| Compound | Space group | Case | Theory | Remark | Result |
|---|---|---|---|---|---|
| WNbTe4 | P21/m | - | PBE+D3(BJ) | - | mean distance between the niobium site and the 8 closest atoms 2.846 angstrom |
| CoP2Ti2 | No. 194 | - | DFT (PBE) | - | net magnetization 0.1 Bohr magnetons per atom |
| K2CaC2O6 | R-3m | -1% biaxial strain in the (10-10) plane | DFT (PBEsol) | - | static relative permittivity 7 |
| ordered Hf0.5Zr0.5N | No. 164 | - | LAK | doubtful | DOS near E_F (about ±0.2 eV) 0.274 states/eV per atom |
| cubic perovskite lanthanum aluminate | - | +3% uniaxial strain along [111] | DFT (PBEsol) | - | lowest optical phonon frequency at Γ (imaginary shown as negative) 107.5 cm⁻¹ |
| PtTe | Fm-3m | - | PBE+D3(BJ) | - | formation energy from the elements -0.2 eV/atom |
| Cu2Ni | No. 71 | - | DFT (PBE) | doubtful: it includes the strain energy of another functional's geometry | formation energy from the elements 0.0 eV/atom |
| B3GaN3P | No. 187 | - | rev-vdW-DF2 | - | atomic volume 14 Å^3/atom |